crystal & system & method & remark & molecular ΔE_ads (negative for binding) [eV] \\
\hline
a-HfO2 (6.7 OH/nm²) & MoO2Cl2 adsorbed on a full inhibitor layer of (dimethylamino)trimethylsilane (bound by SiMe3(NMe2) + H* → SiC3H9* + C2H7N; 2.5 per nm²), less one molecule per cell,, 1.19 nm² cell & rev-vdW-DF2//r²SCAN+rVV10 & not checked against measurements; one patch of a glass that a learned potential made & -1.21 \\